Simulation summary

the bands' velocities (r2SCAN, with PBEsol's spin-orbit correction) run on Zr6OsSb2 (space group P-62m) finished: plasma energy in r2SCAN, with any correction for spin-orbit coupling = 2.85 eV
r2SCAN meta-GGA run on BaCu2SnSe4 (barium copper tin selenide) (space group Ama2) finished: lattice thermal conductivity in its best direction at 300 K by the Boltzmann equation in r2SCAN = 1.36 W/(m K)
a model fitted to full electron-phonon transport (PBEsol, on bands fitted to HSE06's) run on rock-salt CaO (space group Fm-3m) finished: best power factor with electrons, as a mean over directions, by a model fitted to full matrix elements = 15 μW/(cm K²)
r2SCAN meta-GGA run on ZrFeAl intermetallic (space group Amm2) (remark: the magnetic order is undecided) finished: magnetic moment = 0.16 μB/atom
DFT (PBEsol) run on La4ThSb5 (lanthanum thorium antimonide) (space group I4/m) finished: magnetic moment = 0.00 μB/atom
r2SCAN meta-GGA run on MoRe3 intermetallic (space group Fm-3m) finished: root-mean-square Fermi velocity = 8.23 10⁵ m/s, plasma frequency along a = 10.10 eV, plasma frequency along b = 10.10 eV, plasma frequency along c = 10.10 eV
r2SCAN meta-GGA run on Zr2AlGe (zirconium aluminum germanide) (space group P21/m) finished: phonon-limited resistivity at 300 K along the best direction = 12.65 μΩ cm
r2SCAN+D4 run on ScTe5 (scandium telluride) (space group Cmcm), (0 2 1) facet finished: surface energy = 0.23 J/m2